Calculated properties

With HSE06 hybrid DFT, we obtain for Na2Mg(CO3)2 (R-3) a total magnetic moment per atom of 0.00 μ_B/atom. Calculations on inverse trirutile MoCr2O6 with r²SCAN+rVV10 yield a ρ of 5.37 g/cc, a signed distance to the hull of all other phases (positive above) of -13 meV/atom and a cohesion energy of 5.72 eV atom⁻¹. With r2SCAN meta-GGA, we obtain for trigonal RuBaTeO6 (P312) a calculated band gap of 0.69 eV. Calculations on cubic Fe4MnHf (F-43m) with r2SCAN meta-GGA yield a highest magnetic moment on any atom of 3.61 μB, a spontaneous magnetization of 1.67 T, a Fermi-level spin polarization magnitude of 3 % and an E(lowest non-FM order) − E(FM) of 109 meV per magnetic atom. Calculations on monoclinic Sn2Pt2La (P2_1/m) with r2SCAN meta-GGA yield a mean atomic volume of 24.2 Å³/atom. With HSE06 hybrid DFT, we obtain for monoclinic SrP3 (C2/m) a total magnetic moment per atom of 0.00 μ_B/atom. Calculations on monoclinic manganese(III) oxyhydroxide (Pc) with r2SCAN meta-GGA yield a spin polarisation of the current along its most favourable direction of 0.0 %, a maximum altermagnetic splitting ΔE_max of 0.00 eV, an average AM spin splitting of 0.000 eV and an energy by which the lowest altermagnetic ordering is favored over its best non-AM competitor of -21.1 meV per magnetic atom. Calculations on Rb3Ag3Sb2 (R-3m) with r²SCAN+rVV10 yield a ρ of 5.21 g/cc, a signed distance to the hull of all other phases (positive above) of -16 meV/atom and a cohesion energy of 2.59 eV atom⁻¹. Calculations on hexagonal chromium trifluoride (P6_3/mmc) with DFT (PBE) yield a highest magnetic moment on any atom of 2.31 μB, a spontaneous magnetization of 0.00 T and an E(lowest non-FM order) − E(FM) of -83 meV per magnetic atom. As measured, CrF3 (R-3c) has an ordered moment of 3 μB (for Cr, 4.2 K). Calculations on tetragonal BeSi4As2 (I4_1/amd) with r2SCAN meta-GGA yield a mean atomic volume of 19.5 Å³/atom. With DFT (PBE), we obtain for B2S2O9 (C2) a mean atomic volume of 12.6 Å³/atom. Calculations on monoclinic Pd5Cl14 (C2/m) with r²SCAN+rVV10 yield an E_form of -0.62 eV atom⁻¹.